Computed values

Within PBEsol, HfO8Si2Sn (space group Immm, no. 71) is found to have a harmonic average of the effective mass of holes over crystal directions of 1.533 m₀.